Within r2SCAN, B₄P₄N₄Se₃ (Cm) is found to have a formation energy from the elements of -0.76 eV per atom.

Within r2SCAN+rVV10, K2NaBP2 (C2/m) is found to have a formation energy from the elements of -0.53 eV per atom.